[r2SCAN+rVV10] BaAsSe3 [Pna2_1, #33]: quadrupole coupling size (As) = 60.9 MHz, highest NQR line (As) = 33.3 MHz
[r2SCAN+rVV10] Y2GeCl2 [P-3m1, #164]: nearest neighbours (Y–Cl) = 2.81 Å, nearest neighbours (Y–Ge) = 2.85 Å
[r2SCAN] LaY2Ni2B2N3 [I4/mmm, #139]: mean interband ε2 from 800 to 2500 nm = 11
[r2SCAN] Ca2Ga [P-62m, #189]: shear modulus = 17.1 GPa, Young's modulus = 43.4 GPa, Poisson ratio = 0.27, density = 2.78 g/cm³, hydrostatic bulk modulus = 31.4 GPa, universal anisotropy index = 1.0
[HSE06] Ti5Se8 [C2/m, #12]: sizes of the largest moments within atomic spheres (Ti) = 0.63 μB
[r2SCAN+rVV10] Rb3CeHo3Se8 [R-3m, #166] (remark: 4f levels left out): energy above hull = 24 meV/atom, density = 5.31 g/cm³
[r2SCAN] La2Ni4SbP3 [P-4m2, #115]: interband ε2 (3 eV) = 9.9, interband ε2 (5 eV) = 8.0
[r2SCAN+rVV10] (NH4)4P4S8·2H2O [Pbam]: field gradient Vzz (P) = -0.82 ×10²¹ V/m², field gradient's asymmetry (P) = 0.46, field gradient Vzz (O) = -14.6 ×10²¹ V/m², field gradient's asymmetry (O) = 0.76, quadrupole coupling size (O) = 9.01 MHz, highest NQR line (O) = 2.48 MHz
[r2SCAN+rVV10] C16H38N4O4 [P-1, #2]: theoretical least direct gap = 6.05 eV
[r2SCAN+U] K2NiZr2F12·6H2O [P2_1/c, #14]: elastic constant (C44) = 16.6 GPa, elastic constant (C55) = 10.2 GPa, elastic constant (C66) = 7.5 GPa, elastic constant (C15) = -1.5 GPa, elastic constant (C25) = -3.5 GPa, elastic constant (C35) = -10.1 GPa
[r2SCAN+rVV10] C13H11FeNO [P-1, #2], 57Fe Mössbauer resonance: isomer shift against α-iron (Fe) = 0.39 mm/s, quadrupole splitting (Fe) = 1.75 mm/s, field gradient Vzz (Fe) = 10.4 ×10²¹ V/m², field gradient's asymmetry (Fe) = 0.25
[r2SCAN+rVV10] MgCd2Se2S [Cmc2_1, #36]: bulk over shear modulus = 3.55, longitudinal sound speed = 4.07 km/s, transverse sound speed = 1.84 km/s, mean sound speed = 2.08 km/s, Debye temperature = 208 K, minimum lattice thermal conductivity = 0.49 W/(m K)
[r2SCAN+rVV10 shifted to the HSE06 gap] AsPSe4 [C2/c, #15]: refractive index at 589 nm (along b) = 3.00, refractive index at 589 nm (at 8° from c) = 3.55, refractive index at 589 nm (nearly perpendicular to the bc plane) = 4.56
[r2SCAN shifted to the HSE06 gap] La2NH3 [C2/m, #12]: refractive index at 589 nm (at 25° from a) = 2.52, refractive index at 589 nm (along b) = 2.54, refractive index at 589 nm (at 35° from c) = 2.56
[r2SCAN] Zr6Bi2As [P-62m, #189]: elastic constant (C11) = 170 GPa, elastic constant (C12) = 92.9 GPa, elastic constant (C13) = 79.5 GPa, elastic constant (C33) = 164 GPa, elastic constant (C44) = 61.7 GPa
[HSE06] LaCuOS [P4/nmm, #129]: theoretical least direct gap = 2.89 eV, theoretical band gap with spin-orbit coupling = 2.89 eV; vs experiment: band gap 3.1 eV (ZrCuSiAs type, direct), band gap 3.14 eV (tetragonal, direct)
[r2SCAN+U+rVV10] Na4CoBr6 [Cc]: magnetic moment = 0.00 μB per atom
[r2SCAN] LaRh3Zn2 [P6/mmm]: wavelength (dip in reflectance) = 400 nm, reflectance (dip in reflectance) = 43 %
[r2SCAN] TlAc2InO6 [P2_1/c, #14]: nearest neighbours (In–O) = 2.17 Å, nearest neighbours (Tl–O) = 2.27 Å, nearest neighbours (Ac–O) = 2.48 Å
[r2SCAN] Y3Rh7Pt2 [R-3m]: states at the Fermi level = 0.66 per eV per atom
[r2SCAN shifted to the HSE06 gap] Sr3P4O13 [P-1, #2]: onset of direct absorption at 1 per μm = 7.94 eV, theoretical onset above band gap = 0.69 eV, onset of direct absorption at 10 per μm = 9.04 eV, direct absorption at 589 nm = 0.00 per μm, efficiency of an ideal solar cell 0.5 μm thick by direct absorption = 0.0 %
[HSE06] C4H10N4S2 [P2_1/c, #14]: theoretical least direct gap = 5.73 eV, theoretical band gap with spin-orbit coupling = 5.71 eV
[r2SCAN] TaMnGe [P-62m]: theoretical band gap with spin-orbit coupling = 0.00 eV
[r2SCAN+U] Ag2CuMnF8 [I-4m2]: nearest neighbours (Cu–F) = 1.80 Å, nearest neighbours (Mn–F) = 1.83 Å, nearest neighbours (Ag–F) = 2.27 Å